LaCd9Zn2 in I41/amd was studied in r2SCAN, where its magnetic moment equals 0.0 μB per atom.

the (201) HfTaCo surface in P4/mbm (NSP calculation) was studied in r2SCAN, where its surface energy per unit area equals 2.5 J/m2.

ZnGa2GeN4 in I-42m (temperature: 300) was studied in r2SCAN, where its largest principal value of the r2SCAN BTE lattice thermal conductivity tensor at 300 K equals 91.89 W m-1 K-1, its average LTC at 300 K excluding isotope scattering, from r2SCAN Boltzmann transport calculations equals 98.11 W m-1 K-1, its four-phonon scattering rate of heat-carrying phonons normalized to their total rate at 300 K (Boltzmann equation, r2SCAN functional) equals 3.3 %, its phonon mean free path at 50% cumulative lattice thermal conductivity at 300 K (BTE, r2SCAN) equals 355.3 nm, its r2SCAN-BTE κl ∥ a at 300 K equals 87.02 W m-1 K-1 and its κ_lat,b (300 K, BTE, r2SCAN) equals 87.02 W m-1 K-1.

Within HSE06, K4PbGe3 in I-4 is found to have a calculated bandgap energy of 1.2 eV.

HgGa2SnP4 in I-42m (temperature: 300, grain: 50) was studied in Boltzmann equation in PET-MAD, on a structure that the potential relaxed and DFT didn't, where its coherence (tunnelling) conductivity normalised to total κL at 300 K (BTE, MLIP force constants) equals 0.57 %, its fraction of the scattering of heat-carrying phonons arising from four-phonon (4ph) processes at 300 K in a Boltzmann transport calculation with a machine learning interatomic potential (MLIP) equals 15.9 %, its MLIP-BTE mean free path Λ50 at 50% thermal conductivity accumulation at 300 K equals 115.5 nm, its BTE-calculated a-axis lattice thermal conductivity κL at T = 300 K using a machine learning potential (MLP) equals 10.94 W m-1 K-1, its BTE-calculated LTC along the b axis at 300 K using a machine-learning force field (MLFF) equals 10.94 W m-1 K-1 and its phonon thermal conductivity along the c axis at 300 K from the BTE with an ML potential equals 8.21 W m-1 K-1.

Within DD-r²SCANH with spin-orbit coupling, CdAl2SiP4 in I-42m is found to have an Eg^dir − Eg (DD-r2SCANH) of 0.00 eV.

HgCd2Te3 in Cmc21 (temperature: 600, bands: hse06, carriers: holes, doping: 19) was studied in perturbation theory (r²SCAN), where its electronic contribution to the dielectric constant as entered in AMSET equals 8.7.

ReRu2Al3Ge2 in P4mm was studied in r²SCAN, with independent particles, where its imaginary part of the film's refractive index at 193 nm equals 2.66, its film refractive index at 193 nm equals 2.70 and its absorber thickness for OD = 3 at λ = 193 nm equals 38 nm.

Within Boltzmann equation in PET-OMat, on a structure that the potential relaxed and DFT didn't, Ba3CaCe4As8 in R-3m (temperature: 300) is found to have a mean phonon thermal conductivity κph at 300 K from the Peierls-Boltzmann equation with a learned interatomic potential of 3.48 W m-1 K-1, a maximum directional lattice thermal conductivity κ_lat at T = 300 K (BTE with MLIP force constants) of 4.29 W m-1 K-1, a lattice thermal conductivity along the least conductive direction at 300 K (BTE, machine-learned potential) of 3.07 W m-1 K-1, a κL,max/κL,min at 300 K (MLIP, BTE) of 1.40, a direction-averaged LTC in the isotopically pure limit at 300 K (MLP-based phonon BTE) of 3.49 W m-1 K-1 and a MLIP-BTE average phonon linewidth normalized by frequency at 300 K of 1.08 %.

Pb4MgTeSe4 in I4/m was studied in HSE06, where its calculated smallest direct gap equals 1.51 eV.

Within r²SCAN+rVV10, B2 HfCo is found to have a shear modulus μ of 87 GPa and an E of 220 GPa.

SrMoO4 in P21/c (temperature: 300) was studied in r²SCAN+U, where its r²SCAN+U Boltzmann transport lattice thermal conductivity κ_lat along [001] at 300 K equals 1.28 W m-1 K-1. When SrMoO4 (tetragonal, I41/a) is measured, the thermal conductivity is 4.2 W/(m K) (single crystal, along c, 300 K).

Within Boltzmann equation in r²SCAN, Pb4ZrTi3O12 in I4mm is found to have a max-to-min anisotropy ratio of the phonon thermal conductivity at 300 K from r²SCAN BTE calculations of 1.65, a worst-direction phonon thermal conductivity kph at 300 K (Boltzmann transport, r2SCAN) of 1.43 W m-1 K-1, a mean relative phonon linewidth at 300 K (BTE, r2SCAN) of 5.60 % and a κl,avg at T = 300 K (r²SCAN) of 2.1 W m-1 K-1.

Within r2SCAN, the (110) Tm3As2S3 surface in I4/mmm is found to have a surface energy per unit area of 0.8 J/m2.

Within r2SCAN, the (11-23) Ag2TaNbO6 surface in R3 (remark: may be polar) is found to have a surface energy per unit area of 1.1 J/m2.

Within r2SCAN, CaGa2O4 in P21/c is found to have a shear modulus μ of 39 GPa and an E of 102 GPa.